SrIn2WTe6 (P-1) by DFT-r2SCAN → E_form -0.63 eV atom⁻¹
Be3WMo2N6 (P63cm) by DFT-r2SCAN → mass density 7.64 g/cm^3, energy above the lowest-energy combination of other phases -4 meV per atom, cohesive energy Ec 5.86 eV atom⁻¹
Cs₄Na₂Cu₅AlF₂₄ (P-1) by r²SCAN+U → E_form -2.41 eV atom⁻¹
La₄Fe₅Ru (C2/m) by DFT-r2SCAN → modulus of elasticity in shear 19 GPa, elastic modulus 53 GPa